DFT results

| formula | space group | theory | result |
|---|---|---|---|
| TiRh3 | #194 | PBEsol+DMFT | largest paramagnetic-state d-shell local moment at long times 0.090 μ_B; instantaneous d-shell moment (maximum over sites) 1.554 μ_B; mass enhancement factor 1.151 |
| FePb | #65 | PBEsol+DMFT | largest paramagnetic-state d-shell local moment at long times 2.105 μ_B; instantaneous d-shell moment (maximum over sites) 2.483 μ_B |
| AuNiSb2 | #164 | PBEsol+DMFT | largest paramagnetic-state d-shell local moment at long times 0.034 μ_B; instantaneous d-shell moment (maximum over sites) 0.955 μ_B; mass enhancement factor 1.101 |
| CoPtCu2 | #12 | PBEsol+DMFT | largest paramagnetic-state d-shell local moment at long times 1.417 μ_B; instantaneous d-shell moment (maximum over sites) 1.835 μ_B; mass enhancement factor 4.138 |
| Co3NiTe8 | #148 | PBEsol+DMFT | largest paramagnetic-state d-shell local moment at long times 0.299 μ_B; instantaneous d-shell moment (maximum over sites) 1.392 μ_B; mass enhancement factor 1.440 |
| Hf2PdPt3Au2 | #21 | PBEsol+DMFT | largest paramagnetic-state d-shell local moment at long times 0.012 μ_B; instantaneous d-shell moment (maximum over sites) 0.755 μ_B; mass enhancement factor 1.002 |
| Sc2PdZn | #123 | PBEsol+DMFT | largest paramagnetic-state d-shell local moment at long times 0.000 μ_B; instantaneous d-shell moment (maximum over sites) 0.740 μ_B; mass enhancement factor 1.002 |
| Nb5Co | #123 | PBEsol+DMFT | largest paramagnetic-state d-shell local moment at long times 0.386 μ_B; instantaneous d-shell moment (maximum over sites) 1.755 μ_B; mass enhancement factor 1.234 |